DFT results

Formula; Symmetry; Theory; Remark; Highest-frequency Γ mode without LO–TO splitting [cm⁻¹]
HfTiTaSn intermetallic; No. 99; PET-OMat-S (machine-learned potential); without LO-TO splitting; 227